DFT results

Within LAK, the (10-11) surface of CaZrO₃ (calcium zirconium trioxide) in R-3 (9.2-Å-thick slab) is found to have a valence band maximum below the vacuum level of 5.47 eV.
Within hybrid DFT (HSE06), Hf₃TaNb₂C₆ in C2/m is found to have a calculated bandgap energy of 0.00 eV.
Within DFT (r2SCAN), LuCuCoAsP in C222₁ is found to have a mean interatomic distance between arsenic and its 5 nearest neighbouring atoms of 2.386 Å.
A neutral Nb interstitial in NbTi2Si2C5 in P3m1 (30-atom cell) was studied in r2SCAN+SOC (remark: doubtful: the cells may differ in a second way, such as a distortion that only some of them made, so their differences needn't come from the stated change), where its near-Fermi-level density of states (DOS, window half-width ≈ 0.4 eV) equals 0.162 states/eV per atom.
Fe₂Al in I4/mmm was studied in MEAM (force field), where its atomic volume equals 12.0 Å3/atom.
Within r2SCAN+rVV10, a substitutional P impurity at the S site (site 1 of 3) in Cd₅Zn₃S₃Se₅ in P3m1 (1 of 9 replaced) is found to have an energy of substitution of 2.37 eV.
Within r2SCAN+D3(BJ)-ATM, SbVO₄ in I4₁md is found to have a max. atomic spin moment ms of 1.620 Bohr magnetons.
The neutral Zn vacancy in K₂ZnF₄ (dipotassium tetrafluorozincate) in I4/mmm (calculated in a cell of 35 atoms) was studied in r2SCANh, where its calculated largest energy gap near the Fermi level equals 6.260 eV, its calculated highest occupied to lowest unoccupied eigenvalue gap equals 0.000 eV, its total spin moment per cell equals 2 Bohr magnetons and its max. atomic spin moment ms equals 0.146 Bohr magnetons.
A neutral Hf-on-Co antisite defect in Co₂HfCSi in Cmcm (calculated in a cell of 30 atoms) was studied in DFT (r2SCAN), where its largest displacement of a host atom equals 0.274 Å.
The (110) surface of Y2Ni3 in Cmce (8.8 Å film) was studied in DFT (LDA), where its near-Fermi-level density of states (DOS, window half-width ≈ 0.2 eV) equals 0.823 states/eV per atom.
Within rMS-RPBEl, a (010) thin film of TaWMo₂ (about 9 Å thick, orientation given in the ordered crystal's axes, with titanium in place of the outermost molybdenum) is found to have a WF of 4.60 eV.
Within r2SCAN+SOC, a two-dimensional (2D) nanosheet of PdZrWSe₆ in Cm (2L) (remark: doubtful) is found to have a WF of 5.61 eV.
Within SevenNet-l3i5 (machine-learned potential), TaIrNi₄ in F-43m is found to have a K0 of 273 GPa.
Within vdW-DF2, Fe substituting for Pt (10-fold site) in ZrPt7Ge2 in Fmmm (1 in 21) is found to have a near-Fermi-level density of states (DOS, window half-width ≈ 0.4 eV) of 0.355 states/eV per atom, a spin polarisation near the Fermi level of -14.47 %, a total spin moment per cell of 1.557 Bohr magnetons and a max. atomic spin moment ms of 1.827 Bohr magnetons.
Within DFT (LDA), YNi₂Zn₄(100) in I4/mmm (9.5-Å-thick slab) is found to have a WF of 3.43 eV.
The (001) surface of LiRuO3 in Pnma (10.0 Å film) was studied in DFT (r2SCAN), where its WF equals 5.80 eV.